Formula & Space group & System & Functional & Result \\
\hline
Mo$_4$SSe$_3$Te$_4$ & P3m1 & $\mathrm{As_{Te}}$ center (site 4 of 4), 1 of 12 replaced & r2SCAN+rVV10 & substitution energy 0.58 eV \\
MgZn$_2$S$_3$(11-20) surface & P3m1 & 3.9 Å slab & SevenNet-l3i5 (machine-learned potential) & surface energy 0.36 J/m² \\